Calculated properties

Formula; Space group; Method; Width of hyperbolic range [eV]; Mean interband ε2 from 800 to 2500 nm
Y5Ni2Al3; #63; r2SCAN; 0.00; 37